a Si dangling bond (backed by two Ge and one O) with P in place of the Si near the interface of HfO2/SiO2 on Si0.75Ge0.25(001) strained to Si, 0.4 Å into the Si0.75Ge0.25 from interface 4, the lower (001) face of Si0.75Ge0.25 against SiO2 / HISS (remark: one site in one model; not checked against measurements) / passivation reaction energy (negative if exothermic) exchanging atoms with black P and Si (Fermi level at mid-gap of Si0.75Ge0.25): -0.36 eV
substitutional P on a threefold-coordinated Si site with three C neighbors near the 4H-SiC/SiO₂ interface (polar faces), at a depth of 0.8 Å in 4H-SiC, measured from interface 1 between its Si face (0001) and SiO₂ / HISS (remark: one site in one model; not checked against measurements) / passivation reaction energy (negative if exothermic) exchanging atoms with black P and Si (Fermi level at mid-gap of 4H-SiC): -0.02 eV